Computed values

Task: estimate the PBE result for an ultrathin sheet of CrVCl<sub>6</sub> (remark: doubtful: the cell and its end members may not have kept one structure).
Answer: mixing energy relative to isostructural CrCl<sub>3</sub> and VCl<sub>3</sub> sheets 13.89 meV per atom